DFT (PBE) gives the (11-20) surface of TaN (P-6m2) (8.7 Å film) a surface energy of 3.1 J/m2. HSE06@PBE predicts that neutral V_O (site 1 of 2) in Na2LiN3O6 (Cm, no. 8) (cell size N_atoms = 24) (remark: doubtful) has a calculated widest gap near the Fermi level of 2.607 eV. DFT (PBEsol) gives the (10-10) surface of ZrN (P63/mmc) (11.0 Å film) a mean distance to the nearest neighbour of 2.241 Å, a distance between the film's outermost nuclei of 9.479 Å and a shortest distance between two atoms of 2.170 Å. DFT (PBEsol) gives a (001) slab of HfZr2N3 (Immm, no. 71) (19.3 Å thick layer) a density of states within about 0.2 eV of the Fermi level of 0.390 states/eV per atom. DFT (PBEsol) gives neutral V_N (next to 2 Mo and 4 Ti) in Ti4MoN5 (C2/m, no. 12) (cell size N_atoms = 30) a density of states within about 0.4 eV of the Fermi level of 0.400 states/eV per atom. DFT (PBEsol) predicts that Al2CS (P3m1, no. 156) has an elastic Debye temperature of 628.0 K. DFT (PBEsol) predicts that ordered Zr0.5Ti0.5Si (P21/m, no. 11) has a density of states within about 0.2 eV of the Fermi level of 0.297 states/eV per atom. HSE06@PBE gives a (001) slab of anatase-type zirconium(IV) oxide (I41/amd, no. 141) (10.7 Å thick layer) a calculated band gap of 5.2 eV. In experiments on bulk ZrO2 (phase not stated), the band gap is 5.8 eV (indirect).